HSE predicts that an O atom (bonded to 3 Hf at 2.02 to 2.22 Å; 2.2 Å from the defect's centre; 3.1 Å into the monoclinic HfO2 from the interface) at an O vacancy (charge +2; 2.5 Å into the monoclinic HfO2 from the interface) in a stack of HfO2 (monoclinic, (001) orientation) on SiO2 (amorphous) (remark: one small model of the interface) has an intrinsic-atomic-orbital (IAO) charge of O (ground state) of -0.77 e.
HSE gives an O atom (bonded to 1 H at 1.00 Å and 2 In at 2.13 to 2.23 Å; bonded to the added H; 2.2 Å into the amorphous In3GaZn2O8 from the interface) at C on O's site with added H (charge +5; 0.7 Å into the amorphous In3GaZn2O8 from the interface) in a stack of a-Al2O3/a-In3GaZn2O8 stack (remark: one small model of the interface; includes a wider rearrangement of the stack; an unsure alignment; atoms move off their sites) an intrinsic-atomic-orbital (IAO) charge of O (ground state) of -0.78 e.
HSE gives an O atom (bonded to 2 Si at 1.63 Å with an angle of 144°; 3.1 Å from the defect's centre; 1.0 Å into the Si from the interface) at a Si dangling bond (backed by three Si, a model of the Pb1 centre) with B in place of the Si (charge -1; spin moment 1 μB; 1.0 Å into the Si from the interface) in a stack of SiO2 film on the Si(001) substrate (remark: one small model of the interface) an intrinsic-atomic-orbital (IAO) charge of O (ground state) of -0.90 e.
HSE predicts that an O atom (bonded to 3 Hf at 2.02 to 2.15 Å; 0.5 Å from the defect's centre; 2.3 Å into the amorphous HfO2 from the interface) at an O vacancy (charge +2; 1.9 Å into the amorphous HfO2 from the interface) in a stack of a-HfO2/a-InGaZnO4 stack (remark: one small model of the interface; includes a wider rearrangement of the stack; atoms move off their sites; the defect has rebonded away from its first site) has an intrinsic-atomic-orbital (IAO) charge of O (ground state) of -0.75 e.